Computed values

Q: What does HSE06 give for Al4NP2As in P3m1 (at 7.5 GPa)?
A: The computed E_gap is 0.8 eV.